Calculated properties

Q: What does PBEsol ΔSCF on r2SCAN+rVV10 geometries give for a surface Ti atom (bonded to 7 Si, and to N of the adsorbate; 0.3 Å above the adsorbate-free surface's top heavy atom) beside intact adsorbed W(NtBu)2(NMe2)2 on TiSi2(001) (Strukturbericht C54, clean surface) (coverage = 0.64/nm2) (remark: its lab check passed, but had no case like this; the thin slab distorts; the surface is metastable, as it has a lower form; partly dissociated, with a bond stretched by over 18%; its calibration, in a metal, may not carry over; a bond of the surface opens)?
A: The EB(Ti 2p3/2) (EF = 0, calibrated to one experimental line) is 454.09 eV.

Q: What does RPBE ΔSCF on r2SCAN+rVV10 geometries give for a surface Ti atom (bonded to 5 N, and to Br of the adsorbate; level with the adsorbate-free surface's top heavy atom) beside adsorbed atomic Br on bare TiN(100) (coverage 0.86 per nm²) (remark: its lab check passed, but had no case like this; its calibration, in a metal, may not carry over)?
A: The EB(Ti 2p3/2) (EF = 0, calibrated to one experimental line) is 455.11 eV.

Q: What does PBEsol ΔSCF on r2SCAN+rVV10 geometries give for a Ti atom (in C8H25N4Ti; bonded to 4 N, and to O of the surface) of reacted Ti(NMe2)4 (turned into C8H25N4Ti (with H from the slab, on O)) on hydroxylated anatase TiO2(001) at a terminal OH coverage of 4.7 nm⁻² (coverage = 0.78/nm2) (remark: its lab check passed, but had no case like this; the real surface's full reconstruction is left out; its calibration, in a metal, may not carry over; other products may be lower; less sure for a transition metal in a compound)?
A: The binding energy Eb of the titanium 2p3/2 level with respect to the vacuum level of the surface without adsorbates (calibrated to one measured line) is 461.46 eV.

Task: estimate the PBEsol ΔSCF on r2SCAN geometries result for a Ti atom (bonded to 1 O at 2.04 Å, 1 C at 2.07 Å and 4 N at 2.08 to 2.26 Å; bonded to the added C; in the electrode's outer plane) at C on N's site (in the electrode's outer plane) in a stack of m-HfO2(010) with TiN(001) top and bottom electrodes (remark: atoms' shifts narrowly missed their lab check; one small model of the interface; the stack has a lower, rebuilt form).
Answer: Ti 2p3/2 core-electron binding energy (CEBE) from the Fermi level, with one-line calibration to experiment 455.86 eV, Ti 2p core-level shift relative to the mean binding energy inside the defect-free electrode 0.34 eV, initial-state part of ΔEB(Ti 2p) w.r.t. the mean EB of interior electrode sites with the defect absent 0.26 eV and screening contribution to the Ti 2p binding-energy shift, referenced to the average inside the electrode of the defect-free stack 0.08 eV